First-principles data

Sr<sub>2</sub>MnTcO<sub>6</sub> (space group #87) by DFT-r2SCAN -> theoretical density 6.06 g/cm3, E<sub>compound</sub> − E<sub>competing</sub> phases 22 meV atom⁻¹, E<sub>coh</sub> per atom 5.52 eV per atom, DOS at the Fermi level 0.14 per eV per atom
Mg<sub>3</sub>Cd<sub>3</sub>Mn<sub>2</sub>Te<sub>8</sub> (space group #11) by r2SCAN+rVV10 -> theoretical density 4.76 g/cm3, E<sub>compound</sub> − E<sub>competing</sub> phases 31 meV atom⁻¹, E<sub>coh</sub> per atom 2.96 eV per atom
Ta2AsTe (space group R-3m) by r2SCAN+rVV10 -> theoretical density 11.26 g/cm3, E<sub>coh</sub> per atom 5.97 eV per atom, DOS at the Fermi level 0.17 per eV per atom
CsMnGaF6 (space group Imma) by r2SCAN+U -> theoretical density 4.26 g/cm3, E<sub>compound</sub> − E<sub>competing</sub> phases 7 meV atom⁻¹
K<sub>2</sub>PtAs<sub>2</sub> (space group #61) by DFT-r2SCAN -> theoretical density 5.98 g/cm3, E<sub>coh</sub> per atom 3.19 eV per atom
SrPdBi (space group F-43m) by r2SCAN+rVV10 -> theoretical density 7.96 g/cm3, E<sub>compound</sub> − E<sub>competing</sub> phases 136 meV atom⁻¹, E<sub>coh</sub> per atom 3.66 eV per atom, DOS at the Fermi level 0.94 per eV per atom
Dy<sub>2</sub>NiO<sub>4</sub> (space group #55) by r2SCAN+U -> theoretical density 8.75 g/cm3
RbBi<sub>2</sub>BrF<sub>6</sub> (space group #65) by r2SCAN+rVV10 -> theoretical density 6.21 g/cm3, E<sub>coh</sub> per atom 3.81 eV per atom
Na2HgS2 (space group C2/m) by DFT-r2SCAN -> theoretical density 4.09 g/cm3, E<sub>compound</sub> − E<sub>competing</sub> phases 16 meV atom⁻¹, E<sub>coh</sub> per atom 2.62 eV per atom
KCdBi (space group #194) by DFT-r2SCAN -> theoretical density 5.38 g/cm3, E<sub>compound</sub> − E<sub>competing</sub> phases 28 meV atom⁻¹, E<sub>coh</sub> per atom 1.81 eV per atom, DOS at the Fermi level 0.022 per eV per atom
RbLuF<sub>4</sub> (space group #123) by DFT-r2SCAN -> theoretical density 5.91 g/cm3, E<sub>coh</sub> per atom 5.30 eV per atom
Ta<sub>2</sub>FeB<sub>2</sub> (space group #127) by DFT-PBE -> theoretical density 12.88 g/cm3, E<sub>compound</sub> − E<sub>competing</sub> phases 18 meV atom⁻¹, E<sub>coh</sub> per atom 7.43 eV per atom, DOS at the Fermi level 0.39 per eV per atom
TaMoCl<sub>7</sub> (space group #131) by r2SCAN+U -> theoretical density 3.39 g/cm3, E<sub>compound</sub> − E<sub>competing</sub> phases 90 meV atom⁻¹
K<sub>2</sub>BeZnAs<sub>2</sub> (space group #59) by r2SCAN+rVV10 -> theoretical density 3.48 g/cm3, E<sub>coh</sub> per atom 2.81 eV per atom
TmAuAl<sub>4</sub>Ge<sub>2</sub> (space group #166) by DFT-r2SCAN -> theoretical density 6.62 g/cm3, E<sub>compound</sub> − E<sub>competing</sub> phases -25 meV atom⁻¹, DOS at the Fermi level 0.17 per eV per atom
Li<sub>4</sub>V<sub>3</sub>O<sub>7</sub> (space group #1) by r2SCAN+U -> theoretical density 4.05 g/cm3, E<sub>compound</sub> − E<sub>competing</sub> phases 27 meV atom⁻¹